Simulation summary

tellurium dioxide (TeO2) (C2/c), vanadium on the Te site, 1 out of 8 by HSE06 (remark: doubtful: it includes the strain energy of another functional's geometry) -> substitution energy E_sub -3.68 eV
(001) Ag3Te2 surface (P-421m), slab thickness = 10.2 Å by r2SCAN+SOC (remark: doubtful: it includes the strain energy of another functional's geometry) -> γ_surf 0.26 J/m^2
(100) MgYSn2 surface (I4/mmm), slab thickness = 4.5 Å by SCAN+rVV10 (remark: doubtful) -> density of states within about 0.2 eV of the Fermi energy 0.966 states/eV per atom
(110) FeCo2Pt surface (P4mm), slab thickness = 3.7 Å by PBEsol -> net spin moment 1.77 Bohr magnetons per atom
(10-10) Ca3NiIn3Ge2 surface (P-62m), slab thickness = 12.6 Å by HSE06 -> work function 3.27 eV
Ni3Pd2Ag3 (C2) by TASK -> computed VBM–CBM gap 0.00 eV
trimanganese silicide (Mn3Si) (Fm-3m) by r2SCAN+rVV10 (remark: doubtful: the cell isn't fully relaxed) -> density of states within about 0.4 eV of the Fermi energy 0.513 states/eV per atom, spin polarization ratio near the Fermi energy 98.47 %, highest spin moment of any atom 2.970 Bohr magnetons [experimental value: ordered moment = 1.72 μB (D0_3, for Mn, 4.2 K, C site)]
In4Ga2AlP7 (Cm), neutral native In interstitial, relative to the pure elements, supercell of 42 atoms by HSE06 (remark: doubtful: it includes the strain energy of another functional's geometry) -> formation enthalpy 4.84 eV
NbCrCo (Amm2), neutral Cr vacancy (site 2 of 3), 36-atom cell by r2SCAN -> average outward relaxation of the first-neighbor shell around the defect -0.039 Å, largest host-atom relaxation distance 0.071 Å
ordered In0.125Ga0.875Sb (Pmm2), neutral In-on-Ga antisite defect (site 3 of 5), 32-atom host supercell by PBEsol -> average outward relaxation of the first-neighbor shell around the defect 0.122 Å, largest host-atom relaxation distance 0.126 Å
ordered Sr0.8Ca0.2S (I4/mmm), neutral H interstitial defect, relative to the pure elements, supercell of 30 atoms by r2SCAN -> formation enthalpy 2.00 eV
HfAgZn14 (Amm2), neutral Zn vacancy (next to 1 Ag, 1 Hf and 12 Zn), relative to the pure elements, supercell of 32 atoms by SevenNet-0 (machine-learned potential) -> formation enthalpy 0.56 eV